Computed values

Within r2SCAN+D4, Ti4Nb2C3I6 (C2/m) is found to have a largest atom-resolved magnetic moment of 0.19 Bohr magnetons, a magnetic polarization J of 0.04 T, a modulus of the electron spin polarization P(E_F) of 2 % and an energy of the lowest non-ferromagnetic order relative to the ferromagnetic state of 3 meV per magnetic atom.
Co1 Cs2 La2 S5 (Cmcm, No. 63) was studied in r2SCAN+rVV10, where its largest atom-resolved magnetic moment equals 2.31 Bohr magnetons, its magnetic polarization J equals 0.00 T and its energy of the lowest non-ferromagnetic order relative to the ferromagnetic state equals -21 meV per magnetic atom.
Within r2SCAN meta-GGA, B10 Mn3 (P-1, No. 2) is found to have a largest atom-resolved magnetic moment of 0.92 Bohr magnetons, a magnetic polarization J of 0.00 T and a modulus of the electron spin polarization P(E_F) of 0.0 %.
TiBr3 (R-3c) was studied in r2SCAN+rVV10, where its largest atom-resolved magnetic moment equals 0.86 Bohr magnetons and its magnetic polarization J equals 0.00 T.
Cl4 Cr1 K2 (P21/c, No. 14) was studied in r2SCAN meta-GGA, where its largest atom-resolved magnetic moment equals 3.42 Bohr magnetons, its magnetic polarization J equals 0.00 T and its energy of the lowest non-ferromagnetic order relative to the ferromagnetic state equals -2 meV per magnetic atom.
Within r2SCAN meta-GGA, CaFe2PtO6 (Pbca) is found to have a largest atom-resolved magnetic moment of 3.48 Bohr magnetons, a magnetic polarization J of 0.00 T and an energy of the lowest non-ferromagnetic order relative to the ferromagnetic state of -281 meV per magnetic atom.
Within r2SCAN meta-GGA, Ca2 Fe3 O3 S2 (P4/mmm, No. 123) is found to have a largest atom-resolved magnetic moment of 3.38 Bohr magnetons, a magnetic polarization J of 0.28 T, a modulus of the electron spin polarization P(E_F) of 32 % and an energy of the lowest non-ferromagnetic order relative to the ferromagnetic state of -19.1 meV per magnetic atom.
Ce1 Ir3 Si2 (Imma, No. 74) was studied in GGA-PBE, where its largest atom-resolved magnetic moment equals 0.59 Bohr magnetons, its magnetic polarization J equals 0.00 T, its modulus of the electron spin polarization P(E_F) equals 0.0 % and its energy of the lowest non-ferromagnetic order relative to the ferromagnetic state equals -3 meV per magnetic atom.
Fe5 Si2 Ti1 (R-3m, No. 166) was studied in r2SCAN+rVV10, where its largest atom-resolved magnetic moment equals 2.83 Bohr magnetons, its magnetic polarization J equals 0.54 T, its modulus of the electron spin polarization P(E_F) equals 95 % and its energy of the lowest non-ferromagnetic order relative to the ferromagnetic state equals 526 meV per magnetic atom.
Br4 Cr1 Fe1 (P21212, No. 18) was studied in r2SCAN+U+rVV10, where its largest atom-resolved magnetic moment equals 3.60 Bohr magnetons, its magnetic polarization J equals 0.00 T and its energy of the lowest non-ferromagnetic order relative to the ferromagnetic state equals -24 meV per magnetic atom.
Cl3 K1 Sc1 (Pnma, No. 62) was studied in r2SCAN meta-GGA (remark: the magnetic order is undecided), where its largest atom-resolved magnetic moment equals 0.67 Bohr magnetons, its magnetic polarization J equals 0.09 T, its modulus of the electron spin polarization P(E_F) equals 100 % and its energy of the lowest non-ferromagnetic order relative to the ferromagnetic state equals 0.0 meV per magnetic atom.
Within r2SCAN meta-GGA, Cs2 O6 Os1 Rb1 (Fmm2, No. 42) is found to have a largest atom-resolved magnetic moment of 0.79 Bohr magnetons, a magnetic polarization J of 0.06 T and an energy of the lowest non-ferromagnetic order relative to the ferromagnetic state of 0.0 meV per magnetic atom.
Within GGA-PBE, Ca1 F5 Mo1 (C2/c, No. 15) is found to have a largest atom-resolved magnetic moment of 1.64 Bohr magnetons, a magnetic polarization J of 0.00 T and an energy of the lowest non-ferromagnetic order relative to the ferromagnetic state of -11 meV per magnetic atom.
Al1 As1 Ba2 Mn1 O3 (P4/nmm, No. 129) was studied in r2SCAN meta-GGA, where its largest atom-resolved magnetic moment equals 3.76 Bohr magnetons, its magnetic polarization J equals 0.00 T and its energy of the lowest non-ferromagnetic order relative to the ferromagnetic state equals -560 meV per magnetic atom.
Within r2SCAN+U, Cr1 O7 P2 Sr1 (P21/c, No. 14) (remark: the magnetic order is undecided) is found to have a largest atom-resolved magnetic moment of 3.08 Bohr magnetons, a magnetic polarization J of 0.00 T and an energy of the lowest non-ferromagnetic order relative to the ferromagnetic state of 0.0 meV per magnetic atom.
Mn2CuBe (P4/nmm) was studied in r2SCAN+rVV10, where its largest atom-resolved magnetic moment equals 3.46 Bohr magnetons, its magnetic polarization J equals 0.00 T and its modulus of the electron spin polarization P(E_F) equals 0.0 %.
Within r2SCAN+U, F5 Mn1 Sr1 (Immm, No. 71) is found to have a largest atom-resolved magnetic moment of 3.25 Bohr magnetons, a magnetic polarization J of 0.00 T and an energy of the lowest non-ferromagnetic order relative to the ferromagnetic state of -27 meV per magnetic atom.
Within r2SCAN meta-GGA, Co1 H5 Zr2 (I4/m, No. 87) is found to have a largest atom-resolved magnetic moment of 1.13 Bohr magnetons, a magnetic polarization J of 0.23 T, a modulus of the electron spin polarization P(E_F) of 20 % and an energy of the lowest non-ferromagnetic order relative to the ferromagnetic state of 25 meV per magnetic atom.
F6 Ni2 Sn1 (P-31m, No. 162) was studied in r2SCAN+rVV10, where its largest atom-resolved magnetic moment equals 1.71 Bohr magnetons, its magnetic polarization J equals 0.00 T and its energy of the lowest non-ferromagnetic order relative to the ferromagnetic state equals -1 meV per magnetic atom.
Cl6 Cr2 Na1 (P1, No. 1) was studied in r2SCAN+U, where its largest atom-resolved magnetic moment equals 3.38 Bohr magnetons, its magnetic polarization J equals 0.40 T and its energy of the lowest non-ferromagnetic order relative to the ferromagnetic state equals 10 meV per magnetic atom.
Cu1 Ni2 Pd4 Zn1 (P4/mmm, No. 123) was studied in r2SCAN meta-GGA, where its largest atom-resolved magnetic moment equals 1.10 Bohr magnetons, its magnetic polarization J equals 0.00 T, its modulus of the electron spin polarization P(E_F) equals 0.0 % and its energy of the lowest non-ferromagnetic order relative to the ferromagnetic state equals -15 meV per magnetic atom.
Within r2SCAN meta-GGA, Ce1 Fr1 O7 V2 (R3m, No. 160) (remark: the magnetic order is undecided) is found to have a largest atom-resolved magnetic moment of 0.90 Bohr magnetons, a magnetic polarization J of 0.05 T, a modulus of the electron spin polarization P(E_F) of 78 % and an energy of the lowest non-ferromagnetic order relative to the ferromagnetic state of 0.0 meV per magnetic atom.
Within r2SCAN meta-GGA, Co3 Fe1 Mn2 Sb3 (Imm2, No. 44) is found to have a largest atom-resolved magnetic moment of 3.62 Bohr magnetons, a magnetic polarization J of 0.80 T, a modulus of the electron spin polarization P(E_F) of 92 % and an energy of the lowest non-ferromagnetic order relative to the ferromagnetic state of 46 meV per magnetic atom.
Ge1 Mo1 Zr1 (P-62m, No. 189) was studied in r2SCAN meta-GGA, where its largest atom-resolved magnetic moment equals 0.58 Bohr magnetons, its magnetic polarization J equals 0.17 T, its modulus of the electron spin polarization P(E_F) equals 52 % and its energy of the lowest non-ferromagnetic order relative to the ferromagnetic state equals 19 meV per magnetic atom.